Li8PtO6 (No. 148), (10-11) facet, outermost layer Li, subsurface O by DFT-r2SCAN → change in distance of the outermost Li atoms from the slab midplane on relaxation 0.09 angstrom
Ba2Sc2Bi2S (I4/mmm), (103) surface, ending in half a plane of ScS over Bi by r²SCAN+rVV10 → change in distance of the outermost Sc atoms from the slab midplane on relaxation -0.27 angstrom, change in distance of the outermost S atoms from the slab midplane on relaxation 0.09 angstrom
CaNiSiN (P4/nmm), (101) surface, ending in Ca over Ni by DFT-r2SCAN → change in distance of the outermost Ca atoms from the slab midplane on relaxation -0.24 angstrom
Y2Al3Si2 (No. 12), (001) facet, outermost layer Si, subsurface Y by DFT-r2SCAN → change in distance of the outermost Si atoms from the slab midplane on relaxation 0.08 angstrom
C15 LuRh2 (No. 227), (111) facet, outermost layer half a layer of Rh, subsurface Lu by DFT-r2SCAN → change in distance of the outermost Rh atoms from the slab midplane on relaxation -0.03 angstrom
C6H6Cl2FeN2S2 (No. 15), (100) facet, outermost layer H, subsurface C by r²SCAN+rVV10 → change in distance of the outermost H atoms from the slab midplane on relaxation 0.04 angstrom
VAuAl (No. 129), (001) facet, outermost layer Au, subsurface Al by DFT-r2SCAN → change in distance of the outermost Au atoms from the slab midplane on relaxation -0.05 angstrom
Fe3Co4Ge2 (No. 164), (10-10) facet, outermost layer FeCoGe, subsurface FeCo2 by DFT-r2SCAN → change in distance of the outermost Fe atoms from the slab midplane on relaxation -0.12 angstrom, change in distance of the outermost Co atoms from the slab midplane on relaxation -0.13 angstrom, change in distance of the outermost Ge atoms from the slab midplane on relaxation -0.01 angstrom